First-principles data

Crystal & Symmetry & Functional & Lattice constant a [Å] & Unit-cell parameter c [Å] \\
\hline
ThNAt & P4/nmm & r2SCAN+D3(BJ) & 4.134 & 9.670 \\